Computed values

Compound	Case	Method	Remark	E_segr vs the same defect in bulk NiSi2 (<0 = bound) [eV]
diffusion of the Ni vacancy along the coincidence interface of Si-terminated NiSi2(111) with Ta-terminated WC-type TaN(0001)	near-coincidence 7:12 cell, rotated through 10.9°, TaN layer under -1% and -1% in-plane strain	PBEsol	the same calculation in r2SCAN missed its lab check; an idealized interface	-0.43